GaAu6Ag in Amm2 | r2SCAN meta-GGA (remark: metallic, and in good metals electrons carry most of the heat) | ratio of bulk to shear moduli (K/G) 8.94 | compressional wave velocity 3.10 km/s | vt 0.97 km/s | Debye velocity 1.10 km/s | T_Debye 127 K | amorphous limit of the lattice thermal conductivity 0.42 W m⁻¹ K⁻¹
CoRhAs2 in P21/m | r2SCAN meta-GGA (remark: metallic, and in good metals electrons carry most of the heat) | ratio of bulk to shear moduli (K/G) 2.08 | compressional wave velocity 5.47 km/s | vt 2.96 km/s | Debye velocity 3.30 km/s | T_Debye 403 K | amorphous limit of the lattice thermal conductivity 1.1 W m⁻¹ K⁻¹